Simulation summary

TiRh3In2 (P4/mmm) by TM (remark: doubtful: it includes the strain energy of another functional's geometry) -> heat of formation -0.64 eV per atom
ordered Cs2CaMg0.5Zn0.5As2 (I-42m, tetragonal) by revTPSS (remark: doubtful: it includes the strain energy of another functional's geometry) -> heat of formation -0.72 eV per atom
B2CoNi (Pmn2_1, orthorhombic) by r2SCAN meta-GGA -> heat of formation -0.27 eV per atom
HfNi3TiW (R3m, rhombohedral) by MS1 -> heat of formation -0.23 eV per atom
O5Sn4 (I4/m, tetragonal) by r2SCAN meta-GGA -> heat of formation -0.99 eV per atom
BiTeYb2 (R-3m, rhombohedral) by HSE06 hybrid DFT -> heat of formation -1.21 eV per atom
S4Sn2Te2Zr (P3m1, trigonal) by PET-OMat-S (machine-learned potential) (remark: doubtful: it includes the strain energy of another functional's geometry) -> heat of formation -0.57 eV per atom
BaSrRh2Co2As4 (C222) by DFT (PBEsol) -> heat of formation -0.71 eV per atom
AgGeS4Sc (I-4, tetragonal) by RPA@r2SCAN -> heat of formation -0.93 eV per atom
BaNi2Si2N (I4/mmm) by DFT (PBEsol) -> heat of formation -0.77 eV per atom
Al2LaMg6 (P4/mmm, tetragonal) by HSE06 hybrid DFT -> heat of formation -0.18 eV per atom
Pb3Se2Sn2Te3 (R3m, rhombohedral) by PET-OMat-S (machine-learned potential) -> heat of formation -0.42 eV per atom
B2Mn3Pd (Fmm2, orthorhombic) by optB86b-vdW (remark: doubtful: it includes the strain energy of another functional's geometry) -> heat of formation -0.09 eV per atom
AlCuPtRu (P4_2/mmc, tetragonal) by optPBE-vdW -> heat of formation -0.39 eV per atom
CaO2Ru2S4 (C2, monoclinic) by DFT (PBEsol) -> heat of formation -0.83 eV per atom
Ge2Ru (Pnnm, orthorhombic) by HSE06 hybrid DFT -> heat of formation -0.18 eV per atom